When monoclinic GeTl2S4 (C2/m) is calculated with PET-MAD-S 1.6 (machine-learned potential), the formation energy is -0.16 eV/atom. We ran r2SCAN on zircon-type LuVO4 (I41/amd) and found that its formation energy is -3.28 eV/atom. When cubic BaMgYTaO6 (F-43m) is calculated with r2SCAN, the formation energy is -3.23 eV/atom. When tetragonal V2GaS4 (I41/amd) is calculated with HSE06 (remark: doubtful: it includes the strain energy of another functional's geometry), the formation energy is -1.24 eV/atom. We ran r2SCAN+D3(BJ) on monoclinic ordered Ge0.5Sn0.5SSe (Cm) and found that its formation energy is -0.36 eV/atom. When hexagonal Zr3VSb2As2 (P-6m2) is calculated with PBEsol, the formation energy is -0.83 eV/atom. We ran r2SCAN+rVV10 on monoclinic ZrV2SeS5 (Cm) and found that its formation energy is -1.26 eV/atom. When monoclinic Ru3Ni3Ge2Si2 (Cm) is calculated with r2SCAN, the formation energy is -0.26 eV/atom. We ran LDA on tetragonal Au4SnSb (P4mm) and found that its formation energy is -0.06 eV/atom. We ran PBEsol on tetragonal SrSnO2Br2 (P4mm) (remark: doubtful: it includes the strain energy of another functional's geometry) and found that its formation energy is -1.62 eV/atom. When tetragonal Sc3VCo4 (P4/mmm) is calculated with RPA@r2SCAN, the formation energy is -0.22 eV/atom. We ran r2SCAN+D3(BJ)-ATM on triclinic ordered Hf0.5Ti0.5TaSeTe3 (P1) (remark: doubtful: it includes the strain energy of another functional's geometry) and found that its formation energy is -0.75 eV/atom.